First-principles data

Crystal; Space group; Case; Method; Remark; Isotropic ²⁹Si hyperfine coupling a [MHz]; Axial ²⁹Si hyperfine coupling b (A∥ = a + 2b) [MHz]
4H-carborundum; -; complex of vanadium incorporated on the silicon sublattice and phosphorus incorporated on the carbon sublattice, 4H polytype, charge +1, spin 1/2, on the quasi-cubic site of C and the quasi-cubic site of Si, about Cs symmetry, nucleus: Si with 4 C at 1.86 to 1.89 Å, 3.22 Å from the atom with the most spin, mean of 2 alike; HSE; the isotropic part lacks core polarization; -8.65; -0.86
diamond cubic elemental silicon; Fd-3m, No. 227; complex of a chromium interstitial and a substitutional gold impurity, charge 0, spin 3/2, about C3v symmetry, nucleus: Si with 4 Si at 2.32 to 2.35 Å, 4.83 Å from the atom with the most spin, mean of 3 alike; r²SCAN on HSE06 geometries; "may be spin-contaminated; sensitive to the k-mesh; the isotropic part lacks core polarization"; -9.66; -0.20
beta-Si3N4; P63/m; interstitial Ir, charge +2, spin 1/2, about Ci symmetry, nucleus: Si with 4 N at 1.71 to 1.76 Å, 3.51 Å from the atom with the most spin, mean of 2 alike; HSE; the isotropic part lacks core polarization; 4.18; -0.43